First-principles data

LDA run on hexagonal WSSe in P-6m2, No. 187, bismuth on the selenium site (Bi_Se), doped with 12.5% bismuth (remark: doubtful) finished: net spin magnetisation per cell = 0.035 μ_B, maximum local spin moment = 0.005 μ_B
r2SCAN run on monoclinic ordered PbHf0.75Ti0.25O3 in Pm, No. 6, antimony on the lead site (Sb_Pb) (site 3 of 3), 1 out of 8 finished: net spin magnetisation per cell = 1 μ_B, maximum local spin moment = 0.588 μ_B
rev-vdW-DF2 run on orthorhombic Sn5Si7 in Pmm2, No. 25, neutral silicon-site vacancy (V_Si) (site 4 of 7), 24-atom simulation cell finished: net spin magnetisation per cell = 0.001 μ_B, maximum local spin moment = 0.000 μ_B
BLYP run on Ag3Cu3P2S8 in P1, Pb substituting for Ag (site 3 of 3), 1 in 6 finished: net spin magnetisation per cell = 0.994 μ_B, maximum local spin moment = 0.166 μ_B
PBEsol run on β-Al2TiO5 in Cmcm, No. 63, palladium on the aluminum site (Pd_Al), doped with 12.5% palladium finished: net spin magnetisation per cell = 1 μ_B, maximum local spin moment = 0.528 μ_B
r2SCAN+rVV10 run on orthorhombic Ga2GeO5 in Pnnm, No. 58, phosphorus on the oxygen site (P_O) (site 2 of 4), 1 out of 20 finished: net spin magnetisation per cell = 1 μ_B, maximum local spin moment = 0.417 μ_B
r2SCAN run on tetragonal MnPt7 in I4/mmm, No. 139, magnesium on the manganese site (Mg_Mn), 1 out of 4 (remark: doubtful) finished: net spin magnetisation per cell = 5.893 μ_B
PBEsol run on rhombohedral CsInF3 in R-3, No. 148, neutral fluorine-site vacancy (V_F), 30-atom simulation cell (remark: doubtful) finished: net spin magnetisation per cell = 0.125 μ_B, maximum local spin moment = 0.022 μ_B